Simulation summary

[HISS + one-dimensional multiphonon theory with HSE06 coupling] m-hafnium oxide, Ir incorporated on the Hf sublattice (Ir_Hf), spin-polarized, total moment 0 μB at charge state +1 and 1 μB at charge state 0 (remark: the spin is unsure; a lower electronic state was found; the host also self-traps holes; such values missed their lab check badly, and real capture can be far faster): direct MPE hole capture cross section at 300 K (initial charge 0) = 1.3e-16 cm²